Simulation summary

Formula	Functional	Remark	Result
F-43m gallium arsenide (110)/P-3m1 SrMg₂N₂(0001) junction	r2SCAN+rVV10 with HSE06 band edges	-	valence-band edge of GaAs above that of SrMg₂N₂ -0.144 eV; conduction-band edge of GaAs above that of SrMg₂N₂ -1.78 eV
Fm-3m KCl(100) on F-43m YNiSb(110), fit 3	r2SCAN+rVV10 with HSE06 band edges	-	valence-band edge of KCl above that of YNiSb -4.71 eV; conduction-band edge of KCl above that of YNiSb 1.48 eV
Fm-3m barium oxide (100)/I4/mmm K₂HgO₂(001) junction	r2SCAN+rVV10 with HSE06 band edges	-	valence-band edge of BaO above that of K₂HgO₂ 1.32 eV; conduction-band edge of BaO above that of K₂HgO₂ 1.26 eV
Fm-3m CsF(100) on Pnma BaCeO3(010)	r2SCAN+rVV10 with HSE06 band edges	-	valence-band edge of CsF above that of BaCeO₃ -2.64 eV; conduction-band edge of CsF above that of BaCeO₃ 0.807 eV
I-42d CuBSe2(101) on F-43m GaAs(110)	r2SCAN+rVV10 with HSE06 band edges	-	valence-band edge of CuBSe₂ above that of GaAs -0.122 eV; conduction-band edge of CuBSe₂ above that of GaAs 0.917 eV
P2₁/c zirconia(110)/C2/c calcium dialuminate (110) junction	r2SCAN+rVV10 with HSE06 band edges	-	valence-band edge of ZrO₂ above that of CaAl₄O₇ 0.544 eV; conduction-band edge of ZrO₂ above that of CaAl₄O₇ -0.134 eV
Fm-3m Li3Sb(110) on Fm-3m Mg2Ge(110), fit 2	r2SCAN+rVV10 with HSE06 band edges	-	valence-band edge of Li₃Sb above that of Mg₂Ge -0.143 eV; conduction-band edge of Li₃Sb above that of Mg₂Ge 0.465 eV
F-43m zinc sulfide (100)/P4₂/nmc hafnium oxide (001) junction, lattice match 2	r2SCAN+rVV10 with HSE06 band edges	-	valence-band edge of ZnS above that of HfO₂ 3.14 eV; conduction-band edge of ZnS above that of HfO₂ 0.236 eV
P63mc GaN(11-20) on Pnma MoO3(100)	r2SCAN+rVV10 with HSE06 band edges	-	valence-band edge of GaN above that of MoO₃ 2.33 eV; conduction-band edge of GaN above that of MoO₃ 2.32 eV
F-43m cadmium sulfide (110)/Fd-3m magnesium aluminate (110) junction	r2SCAN+rVV10 with HSE06 band edges	-	valence-band edge of CdS above that of MgAl₂O₄ 1.73 eV; conduction-band edge of CdS above that of MgAl₂O₄ -3.43 eV
Pmc2₁ InGaN₂(100) [wurtzite (11-20)]/C2/m aluminum niobate (001) junction	r2SCAN+rVV10 with HSE06 band edges	-	valence-band edge of InGaN₂ above that of AlNbO₄ 2.21 eV; conduction-band edge of InGaN₂ above that of AlNbO₄ -1.31 eV
Pnma BaSi2O5(100) on P63/mmc LiO(10-10)	r2SCAN+rVV10 with HSE06 band edges	-	valence-band edge of BaSi₂O₅ above that of LiO -1.09 eV; conduction-band edge of BaSi₂O₅ above that of LiO 1.23 eV
Fm-3m sodium iodide (110)/Pa-3 MgSe₂(100) junction, lattice match 2	r2SCAN+rVV10 with HSE06 band edges	-	valence-band edge of NaI above that of MgSe₂ -0.749 eV; conduction-band edge of NaI above that of MgSe₂ 1.05 eV
Fd-3m germanium(111)/P-3m1 praseodymium(III) oxide (01-11) junction, lattice match 2	r2SCAN+rVV10 with HSE06 band edges	4f levels left out	valence-band edge of Ge above that of Pr₂O₃ 3.47 eV; conduction-band edge of Ge above that of Pr₂O₃ -1.06 eV
Fm-3m calcium fluoride (110)/R-3c tellurium trioxide (01-12) junction, lattice match 3	r2SCAN+rVV10 with HSE06 band edges	-	valence-band edge of CaF₂ above that of TeO₃ 1.57 eV; conduction-band edge of CaF₂ above that of TeO₃ 7.92 eV
Fm-3m lead fluoride (110)/P4₂/mnm manganese(II) fluoride (100) junction	r2SCAN+rVV10 with HSE06 band edges	-	valence-band edge of PbF₂ above that of MnF₂ -1.04 eV; conduction-band edge of PbF₂ above that of MnF₂ -0.429 eV
Cmce potassium peroxide (110)/P6₃mc beryllium oxide (11-20) junction	r2SCAN+rVV10 with HSE06 band edges	-	valence-band edge of KO above that of BeO 2.74 eV; conduction-band edge of KO above that of BeO -2.62 eV
Fm-3m sodium bromide (100)/P6₃mc indium nitride (11-20) junction	r2SCAN+rVV10 with HSE06 band edges	-	valence-band edge of NaBr above that of InN -1.92 eV; conduction-band edge of NaBr above that of InN 2.73 eV
F-43m GaP(111)B on Pc Ag2ZnSiS4(010)	r2SCAN+rVV10 with HSE06 band edges	-	valence-band edge of GaP above that of Ag₂ZnSiS₄ 0.942 eV; conduction-band edge of GaP above that of Ag₂ZnSiS₄ 0.174 eV
Pnma strontium hafnate (010)/P4/nmm AgLaOS(102) junction, lattice match 3	r2SCAN+rVV10 with HSE06 band edges	-	valence-band edge of SrHfO₃ above that of AgLaOS -1.43 eV; conduction-band edge of SrHfO₃ above that of AgLaOS 1.92 eV
Pmc2₁ ScAlN₂(010) [wurtzite (10-10)]/P6₃/mmc boron nitride (0001) junction	r2SCAN+rVV10 with HSE06 band edges	-	valence-band edge of ScAlN₂ above that of BN 1.88 eV; conduction-band edge of ScAlN₂ above that of BN 0.570 eV
P3₂21 silica(10-10)/P6₃mc zinc oxide (10-10) junction	r2SCAN+rVV10 with HSE06 band edges	-	valence-band edge of SiO₂ above that of ZnO -1.37 eV; conduction-band edge of SiO₂ above that of ZnO 3.97 eV
Pm-3m SrTiO3(110) on Pbam Bi2Al4O9(010)	r2SCAN+rVV10 with HSE06 band edges	-	valence-band edge of SrTiO₃ above that of Bi₂Al₄O₉ -0.869 eV; conduction-band edge of SrTiO₃ above that of Bi₂Al₄O₉ -1.39 eV
F-43m zinc selenide (100)/P6₃/mmc copper aluminum oxide (10-10) junction	r2SCAN+rVV10 with HSE06 band edges	-	valence-band edge of ZnSe above that of CuAlO₂ 1.26 eV; conduction-band edge of ZnSe above that of CuAlO₂ 0.0950 eV